Calculated properties

GGA-PBE run on Mg3SSe2 (space group P-6m2, hexagonal) (remark: without LO-TO splitting) finished: ω_max(Γ) = 353 cm-1